DFT results

Calculations on gaseous CrO2I2 (name: diiododioxochromium) with ωB97X-D3(BJ) yield a r(Cr-O) (center to ligand) of 1.532 Å, a r(Cr-I) (center to ligand) of 2.441 Å, an I–Cr–I valence angle of 111 degrees, an I-Cr-O bond angle of 109 degrees and an O–Cr–O valence angle of 110 degrees.
Calculations on gaseous CrOF4⁻ (doublet, anion of: tetrafluorooxochromium) with ωB97X-D3(BJ) yield a distance between Cr and O of 1.522 Å, a r(Cr-F) (center to ligand) of 1.795 Å, a θ_min(F–Cr–F) of 85 degrees, a maximum F–Cr–F valence angle of 147 degrees, a smallest ∠(F–Cr–O) of 106 degrees and a max. bond angle F-Cr-O of 107 degrees.
With ωB97X-D3(BJ), we obtain for gaseous CrOF2⁻ (quartet, anion of: difluorooxochromium) a distance between Cr and O of 1.626 Å, a r(Cr-F) (center to ligand) of 1.849 Å, a F–Cr–F valence angle of 119 degrees and a F-Cr-O bond angle of 121 degrees.
Calculations on gaseous CrO⁻ (sextet, anion of: chromium monoxide) with ωB97X-D3(BJ) (remark: a ground state's spin is unsure) yield a distance between Cr and O of 1.665 Å.